Simulation summary

With HSE06 + SOC, we obtain for GaAs/Ge0.96875Si0.03125, strained to GaAs (110) (remark: this method failed a lab check: barrier for electrons) an electron barrier from the first layer into the second of -0.0166 eV. With r2SCAN+rVV10, we obtain for Ir(111) on KBr(001) (rock salt structure) a spacing of 2.82 Å. Calculations on 1L MoSSe (S side down) on a Ni(111) electrode with r2SCAN+rVV10 yield a unrelaxed work of separation of 1.47 J/m², a spacing of 2.03 Å, a work function of the contact of 4.99 eV and a change of vacuum level on adding the sheet of -0.675 eV. Calculations on monoclinic LaNbO4(22-1)/cubic Ge(111) with r2SCAN+rVV10 yield a work of separation of 1.09 J/m², a shortest distance across of 1.84 Å and an interface dipole of -0.752 eV. Calculations on ordered CdTe0.25S0.75 (I-42m, no. 121) with HSE06 yield a theoretical band gap of 1.78 eV. With r2SCAN with HSE06 band edges, we obtain for CdIr on amorphous SiO2 (remark: a learned potential made the glass; doubtful) a hole barrier of 5.52 eV. Calculations on In0.125Ga0.875P0.75Sb0.25/AlAs, strained to AlAs (001) with HSE06 + SOC yield an electron barrier from the first layer into the second of -0.191 eV, a hole barrier from the first layer into the second of 0.703 eV, a theoretical first layer's gap of 1.48 eV and a theoretical second layer's gap of 1.99 eV. Calculations on the LaOCl(001)/Mg(0001) interface with r2SCAN+rVV10 yield a spacing of 3.04 Å. With r2SCAN+rVV10 with HSE06 band edges, we obtain for C2/c Y2SiO5(10-1) on P-3m1 ThCu2P2(0001) a valence offset (film less substrate) of -3.52 eV and a conduction offset (film less substrate) of 2.69 eV. With r2SCAN+rVV10, we obtain for bct In(101)/orthorhombic ScAlO3(110) a shortest distance across of 2.21 Å and an interface dipole of 0.758 eV. With r2SCAN+rVV10 with HSE06 band edges, we obtain for cubic Cu3NbS4(100) on top of tetragonal BaTiO3(100) a valence offset (film less substrate) of 1.08 eV and a conduction offset (film less substrate) of 0.373 eV. Calculations on Pm-3m ZrIr3(100) on Pbam PbZrO3(100) with r2SCAN+rVV10 with HSE06 band edges (remark: this method failed a lab check: a barrier's change between two metals on one substrate) yield an electron barrier of 1.54 eV and a hole barrier of 2.00 eV.